Relaxed structures from a DFT study of perovskite BaZrO3 with 1 Zn for Ba in 8 formula units; stress-free

They can include metastable forms, forms that only their symmetry keeps from distorting, and reference structures, such as a clean host or a free molecule. Many lattices were held, and may come from another functional. Learned potentials proposed many of the starting structures, and made any amorphous part.

A crystal, started in the perovskite structure (Ba7ZnZr8O24), loosely relaxed in PBEsol with the lattice free:
{"group": "Pmm2", "cell": {"a": 8.341, "b": 8.363, "c": 8.364}, "sites": [["Ba", "1a", 0, 0, 0.0042], ["Ba", "1a", 0, 0, 0.49], ["Ba", "1b", 0, 0.5, 0.0126], ["Ba", "1b", 0, 0.5, 0.4887], ["Ba", "1c", 0.5, 0, 0.4709], ["Ba", "1d", 0.5, 0.5, 0.0065], ["Ba", "1d", 0.5, 0.5, 0.4948], ["O", "2e", 0.2363, 0, 0.2519], ["O", "2e", 0.2819, 0, 0.7844], ["O", "2f", 0.2349, 0.5, 0.7407], ["O", "2f", 0.2531, 0.5, 0.2703], ["O", "2g", 0, 0.2164, 0.7505], ["O", "2g", 0, 0.2594, 0.262], ["O", "2h", 0.5, 0.2556, 0.2604], ["O", "2h", 0.5, 0.2578, 0.7635], ["O", "4i", 0.2363, 0.273, 0.0037], ["O", "4i", 0.2531, 0.2366, 0.5066], ["Zn", "1c", 0.5, 0, 0.8469], ["Zr", "4i", 0.2471, 0.2536, 0.7524], ["Zr", "4i", 0.2515, 0.2487, 0.2471]]}

A crystal, started in the perovskite structure (7 Ba, 24 O, 1 Zn and 8 Zr atoms), relaxed in PBEsol with the lattice free:
40
Lattice="8.3602 -0.0474 -0.026 -0.0474 8.3455 -0.0093 -0.026 -0.0092 8.293" pbc="T T T"
O 6.463 1.738 -0.023
Ba 0.037 4.207 0.038
Ba 4.063 4.205 -0.009
O 6.201 6.548 0.014
Ba 0.01 8.286 -0.008
O 4.202 1.91 1.845
O 6.144 4.146 1.837
O 2.022 8.324 1.899
Zr 6.237 2.113 2.028
O -0.012 6.058 1.961
Zr 2.032 2.053 2.062
O 2.248 4.146 2.054
Zr 2.035 6.266 2.081
Zr 6.272 6.26 2.108
O 4.196 6.399 2.103
O -0.011 2.281 2.199
O 6.599 -0.011 2.599
O 2.354 2.051 4.097
O 6.077 2.271 4.132
Ba -0.037 4.198 4.147
Ba 4.085 4.183 4.118
O 2.117 6.177 4.129
Ba 4.015 8.317 4.101
O 6.249 5.869 4.151
Zn 7.408 0.572 4.291
O 8.28 1.712 5.721
O 6.136 8.295 5.839
Zr 1.984 2.007 6.138
O 1.897 4.093 6.145
O 4.146 6.079 6.205
Zr 1.999 6.237 6.181
Zr 6.227 6.231 6.188
Zr 6.144 2.102 6.269
O 2.197 8.289 6.297
O 4.134 2.11 6.364
O -0.053 6.256 6.356
O 6.358 4.1 6.467
O 1.816 2.105 8.225
O 2.119 6.136 8.276
Ba 4.036 8.268 8.253

A crystal, started in the perovskite structure (7 Ba, 24 O, 1 Zn and 8 Zr atoms), relaxed in r2SCAN+rVV10 with the lattice free:
40
Lattice="8.3872 -0.0434 -0.0257 -0.0434 8.3727 -0.0104 -0.0257 -0.0104 8.3196" pbc="T T T"
Ba 0.035 4.219 0.033
Ba 4.083 4.22 -0.009
O 6.229 6.553 0.01
Ba 0.011 8.319 -0.007
O 4.216 1.93 1.874
O 6.18 4.159 1.861
O 2.036 8.352 1.923
Zr 6.261 2.118 2.038
O -0.012 6.091 1.972
Zr 2.039 2.057 2.071
O 2.232 4.161 2.06
Zr 2.042 6.288 2.088
Zr 6.297 6.283 2.115
O 4.211 6.405 2.1
O -0.012 2.261 2.197
O 6.614 -0.009 2.6
O 2.336 2.068 4.113
O 6.118 2.259 4.145
Ba 4.108 4.191 4.13
O 2.12 6.199 4.141
Ba 4.035 8.341 4.118
Ba -0.028 4.211 4.156
O 6.264 5.912 4.161
Zn 7.451 0.562 4.305
O 8.308 1.734 5.758
O 6.187 8.326 5.86
Zr 1.993 2.013 6.159
O 1.924 4.11 6.176
O 4.162 6.128 6.222
Zr 2.007 6.261 6.198
Zr 6.252 6.255 6.205
Zr 6.17 2.109 6.283
O 2.189 8.318 6.309
O 4.153 2.103 6.363
O -0.052 6.268 6.355
O 6.363 4.116 6.467
O 6.44 1.754 8.296
O 1.844 2.105 8.255
O 2.114 6.171 8.302
Ba 4.056 8.299 8.278

A crystal, started in the perovskite structure (7 Ba, 24 O, 1 Zn and 8 Zr atoms), relaxed in LDA with the lattice free:
40
Lattice="8.2961 -0.0494 -0.0237 -0.0494 8.2799 -0.0073 -0.0237 -0.0073 8.2315" pbc="T T T"
O 6.42 1.711 -0.02
Ba 0.035 4.172 0.039
Ba 4.033 4.168 -0.008
O 6.146 6.505 0.017
Ba 0.012 8.217 -0.005
O 4.166 1.889 1.826
O 6.09 4.115 1.82
O -0.015 6.004 1.941
O 2.004 8.259 1.877
Zr 2.018 2.036 2.047
Zr 6.19 2.093 2.015
O 2.239 4.114 2.041
Zr 2.02 6.214 2.066
Zr 6.224 6.212 2.095
O 4.161 6.357 2.091
O -0.014 2.275 2.188
O 6.559 -0.009 2.593
O 2.347 2.036 4.068
O 6.024 2.255 4.104
Ba 4.055 4.15 4.09
Ba 8.258 4.119 4.094
O 6.201 5.814 4.123
O 2.104 6.125 4.1
Ba 3.982 8.25 4.073
Zn 7.348 0.572 4.262
O 8.213 1.689 5.666
O 6.082 8.232 5.789
Zr 1.966 1.992 6.093
O 1.874 4.063 6.099
Zr 1.984 6.187 6.137
Zr 6.179 6.183 6.147
Zr 6.098 2.083 6.225
O 4.112 6.025 6.161
O 4.098 2.099 6.324
O -0.055 6.211 6.322
O 2.185 8.225 6.26
O 6.315 4.07 6.428
O 1.795 2.096 8.166
O 2.109 6.082 8.217
Ba 4.007 8.204 8.193
